Calculated properties

CCSD(T)//ωB97X-D3(BJ) run on gas-phase dissociative electron attachment e⁻ + SiMe2F2 → SiMe2F + F⁻ (remark: not checked against measurements) finished: Eth (thermochemical, 0 K) = 3.71 eV
HSE06 + transition-state theory with r²SCAN prefactors run on O vacancy in amorphous In–Ga–Zn–O with a cation ratio In:Ga:Zn of 3:1:2, 168-atom sample no. 4 (remark: a learned potential made the glass; not checked against measurements; corrected for the glass's own relaxation) finished: activation energy of diffusion for the defect in the +2 charge state, 100–400 °C = 1.76 eV, log10 D0 (cm²/s), q = +2, 100–400 °C = -0.5
B2GP-PLYP-D3(BJ)//ωB97X-D3(BJ) run on the gas-phase dissociation RuBr2(CO)4 → RuBr2(CO)3 + CO (remark: not checked against measurements) finished: BDE at 0 K = 1.27 eV
HSE06 on r²SCAN geometries run on non-crystalline In-Ga oxide of metal composition In:Ga = 3:1, O atom (bonded to 2 In and 2 Ga at 1.91 to 2.37 Å), defect-free, quenched sample 3 (remark: such values missed their lab check; a learned potential made the glass) finished: ¹⁷O NMR quadrupolar coupling parameter C_Q = 3.38 MHz
DFT (r2SCAN) run on amorphous InGaZnO4 of low density (5.53 g/cm³), O atom (bonded to 2 In and 1 Zn; 3.65 Å from the defect) at an O vacancy holding two H (charge 0; as two H on metals; the missing O was bonded to 1 In, 1 Ga and 1 Zn; nearest metals Zn at 2.6 Å, In at 2.6 Å, Ga at 2.7 Å, Zn at 2.9 Å and Zn at 3.2 Å) (remark: such values missed their lab check; a learned potential made the glass) finished: ¹⁷O NMR quadrupolar coupling parameter C_Q = 1.53 MHz, quadrupolar asymmetry = 0.63
scalar-relativistic r²SCAN run on two-atom system of uncharged Mo and La in free space, lowest electronic state found, relative to the separate atoms (remark: not checked against measurements) finished: interaction energy at a separation of 0.35 Å = 8844.4 eV, interaction energy at a separation of 0.4 Å = 6091.1 eV, interaction energy at a separation of 0.45 Å = 4382.6 eV, interaction energy at a separation of 0.5 Å = 3241.8 eV, interaction energy at a separation of 0.6 Å = 1836.9 eV, interaction energy at a separation of 0.7 Å = 1058.9 eV
scalar-relativistic r²SCAN run on two-atom system of uncharged Ca and Ru in free space, lowest electronic state found, spin-unrestricted finished: S² expectation value at an internuclear distance of 2 Å = 2.03
HSE06-D3//r²SCAN+rVV10 run on NF3 adsorbed on hydroxylated anatase TiO2(001), with 4.7 terminal OH per nm², coverage 0.78 per nm², reacted: split into NO (with O from the surface, unbound) and 3 × F (on Ti), 3 F-N bonds opened (remark: not checked against measurements; the real surface's reconstruction is left out; other products may be lower) finished: energy change on reactive adsorption of the gas-phase molecule (negative if exothermic) = -4.13 eV
DFT (r2SCAN) run on diamond cubic Si [Fd-3m], Bi on Si's site next to interstitial N, charge +2, Cs symmetry, local vibrational mode: the 3rd highest of 3, mostly of atoms other than the defect's N finished: kinetic energy fraction of the mode localized on a Si neighbor at 1.78 Å from the defect N = 0.33, kinetic energy fraction of the mode localized on a Si neighbor at 1.74 Å from the defect N = 0.27, kinetic energy fraction of the mode localized on a Si neighbor at 1.71 Å from the defect N = 0.14, fractional contribution of the defect's nitrogen atom to the kinetic energy of the mode = 0.03
transition-state theory on rev-vdW-DF2//r²SCAN+rVV10 run on amorphous Si₃N₄ with 4.3 NH₂ and 4.3 NH per 100 Å² of surface, reaction N-H* + MoO2(acac)2 → N-MoO2(acac)* + Hacac (MoO2(acac)2 = bis(acetylacetonato)dioxomolybdenum) at a full inhibitor layer of acetic acid (bound by AcOH + NH2* → C2H3O2* + NH3; 4.3 per nm²), less one molecule per cell,, 1.16 nm² cell, gas at 10 Pa (remark: not checked against measurements; crowded by its periodic images; its edge-sharing tetrahedra may be unusually reactive; one patch of a glass that a learned potential made; the slab has a lower form; with estimated vibrations) finished: log10(net TOF / s⁻¹) at 150 °C, without competing reactions = -11.4, log10(net TOF / s⁻¹) at 250 °C, without competing reactions = -10.0, log10(net TOF / s⁻¹) at 350 °C, without competing reactions = -9.0
rev-vdW-DF2 run on solid Zr2(C8H13O3)2(OiPr)6 (C8H13O3 has SMILES CC([O-])=CC(=O)OC(C)(C)C), molecular crystal, space group P-1, 2 formula units per primitive cell finished: average Zr–O bond length = 2.107 Å, mean bridged Zr-Zr distance = 3.504 Å, shortest C···H contact between neighbouring molecules = 2.68 Å, shortest O···H contact between neighbouring molecules = 2.46 Å, smallest intermolecular H–H separation = 2.22 Å
r²SCAN + Landauer transport run on cobalt substituted on the Al sublattice at the symmetric (101)[010] tilt grain boundary in θ-CuAl₂, 4.34 solute atoms per nm² (remark: this method missed its lab check on pure metals' clean boundaries; a lower structure of the clean boundary exists; what a magnetic solute adds depends strongly on the functional; the functionals differ on the solute's moment; may not be converged) finished: RA of the spin-up channel alone = 1.54 fΩ m², specific resistance for spin-down electrons = 2.36 fΩ m²